First-principles data

Within EAM (force field), Fe2PdNi (space group Pmm2) is found to have an incompressibility of 144 GPa.

Ag (space group Fm-3m) was studied in LDA, where its incompressibility equals 136 GPa. In experiments on Ag (Fm-3m), the bulk modulus is 105 GPa.

Within PET-OMAD-S (machine-learned potential), Ag3Cu3Sn2 (space group Pm) is found to have an incompressibility of 103 GPa.

Within LDA, CaBe2As2 (space group P-3m1) is found to have an incompressibility of 80 GPa.